Compound; Symmetry; Method; Remark; Vibrational free energy (50 K) [meV/atom]; Vibrational free energy (100 K) [meV/atom]; Vibrational free energy (200 K) [meV/atom]; Vibrational free energy (298 K) [meV/atom]; Vibrational free energy (600 K) [meV/atom]; Vibrational free energy (1000 K) [meV/atom]
CaFeTeO6; P-31c; r2SCAN+U; Force constants that were fitted to randomly displaced supercells do give a clearly imaginary mode, which these waves may have missed; 70; 69; 61; 46; -35; -198